An O atom (neighbours Ga at 1.82 Å (which has 4 O), Zn at 1.92 Å (4 O), In at 2.05 Å (5 O)) in reduced-density amorphous InGaZnO4 (ρ = 4.75 g cm⁻³) (non-defective cell, melt-quench realization 3, spectrum broadened by 1 eV, photon energies calibrated using the experimental ZnO peak) was studied in LAK with a full core hole on r²SCAN geometries (remark: such values missed their lab check; a learned potential made the glass), where its onset of the O K-edge absorption (where the cross-section reaches 0.25 Mb) equals 531.90 eV, its centroid of the O K-edge absorption (over 528 to 548 eV) equals 538.79 eV, its peak energy of the O K-edge absorption (1st of 2 peaks) equals 534.8 eV and its peak energy of the O K-edge absorption (2nd of 2 peaks) equals 545.3 eV.